DFT results

compound, symmetry, case, method, remark, result
YMn2GeSi, -, "(100)-cut slab, thickness ~8 Å, Cr replacing the outermost Mn atoms", DFT (PBEsol), -, "near-Fermi-level density of states (DOS, window half-width ≈ 0.2 eV) 0.641 states/eV per atom; spin polarization around the Fermi energy -27.16 %; largest local magnetic moment (spin contribution) 2.603 μ_B"
(0 1 0)-oriented VPd6Cu5 surface, "Cmmm, #65", film thickness 5.8 Å, r2SCAN+SOC, -, "near-Fermi-level density of states (DOS, window half-width ≈ 0.2 eV) 0.520 states/eV per atom"
(1 0 0)-oriented Pt2AgB surface, "P21/m, #11", film thickness 11.2 Å, r2SCAN meta-GGA, -, "near-Fermi-level density of states (DOS, window half-width ≈ 0.2 eV) 0.303 states/eV per atom"
BaNi2Si, "R-3m, #166", -, DFT-LDA, -, "near-Fermi-level density of states (DOS, window half-width ≈ 0.2 eV) 0.770 states/eV per atom; average Fermi velocity 3.972 10⁵ m/s"
(1 0 0)-oriented Pd3InSn surface, "C2/m, #12", film thickness 4.9 Å, HSE06 hybrid DFT, doubtful, "near-Fermi-level density of states (DOS, window half-width ≈ 0.2 eV) 0.507 states/eV per atom"
Pt5Al, "P-62m, #189", -, r2SCAN meta-GGA, -, "near-Fermi-level density of states (DOS, window half-width ≈ 0.2 eV) 0.888 states/eV per atom"
Sc3Ru3BP2, P-62m, "(10-10) surface, 11.3 Å film", HSE06 hybrid DFT, -, "near-Fermi-level density of states (DOS, window half-width ≈ 0.2 eV) 0.322 states/eV per atom"
(0001)-oriented Ca2Mg4Zn surface, "R-3m, #166", film thickness 22.2 Å, vdW-DF2, -, "near-Fermi-level density of states (DOS, window half-width ≈ 0.2 eV) 0.628 states/eV per atom"